Formula & Space group & Functional & Remark & Theoretical band gap E$_{g}$ [eV] \\
\hline
rhombohedral CoMn$_{3}$V$_{2}$Si$_{2}$ & R3m & HSE06 hybrid DFT & doubtful & 0.73 \\
orthorhombic Mg$_{2}$Pb$_{8}$Te$_{5}$SSe$_{4}$ & Amm2 & WC & - & 0.38 \\